rhombohedral Al2O3(0001)/Ge2As2Te5(0001) interface / r2SCAN+rVV10 / work of separation: 0.50 J/m² / shortest distance across: 2.92 Å / interface dipole: 0.90 eV
LiOH(001)/Ba3SiO5(001) interface / r2SCAN+rVV10 / work of separation: 0.79 J/m² / shortest distance across: 0.97 Å / interface dipole: 0.67 eV
BaNb7O9(001) on IrP3(100) / r2SCAN+rVV10 with HSE06 band edges (remark: this method failed a lab check: a barrier's change between two metals on one substrate) / electron barrier: 1.12 eV / hole barrier: -0.43 eV
Ag(001) on Ga2O3(010) (β-gallia structure) / r2SCAN+rVV10 (remark: this method failed a lab check: a work of adhesion's change between two substrates) / work of separation: 1.35 J/m² / work of adhesion (at most twice the metal's surface energy): 1.35 J/m² / contact angle: 88 degrees
SnSe2 on ZrNBr / r2SCAN+rVV10 with HSE06 band edges / electron barrier from the lower sheet into the upper: -0.631 eV
Sn(100)/InGaAs2(100) [zincblende (110)] interface / r2SCAN+rVV10 (remark: this method failed a lab check: work of separation) / work of separation: 0.71 J/m²
In(110)/cubic LaAlO3(100) interface / r2SCAN+rVV10 / shortest distance across: 2.20 Å / interface dipole: 1.31 eV
Sn(100)/AlSb(110) interface / r2SCAN+rVV10 / shortest distance across: 2.74 Å / interface dipole: -0.66 eV
Pt2Si on an AlAs(001) substrate / r²SCAN / interface energy: 0.35 J/m²
CoSi2(001)//Si0.5Ge0.5(001) interface, As on Ge/Si site, 1.62 x 10^14 cm^-2 / HSE (remark: a nearly equal site gives another shift; the contact is strongly strained; an idealized interface; the same calculation in r2SCAN failed its lab check) / energy relative to the main interface site (in place of Ge, in the interior of Si0.5Ge0.5): 0.85 eV / energy relative to the main interface site (in place of Si, in the third atomic layer of Si0.5Ge0.5): 0.47 eV / energy relative to the main interface site (in place of Ge, in the first atomic layer of Si0.5Ge0.5): 0.02 eV / energy relative to the main interface site (in place of Si, in the first atomic layer of CoSi2): 0.00 eV / energy relative to the main interface site (in place of Si, in the interior of CoSi2): 0.54 eV
SnS(100)/CeO2(111) interface / r2SCAN+rVV10 / work of separation: 0.47 J/m² / shortest distance across: 2.21 Å / interface dipole: -0.06 eV
CuAl(001)/Rh(100) interface / r2SCAN+rVV10 / work of separation: 4.58 J/m² / shortest distance across: 2.38 Å / contact potential: -1.22 eV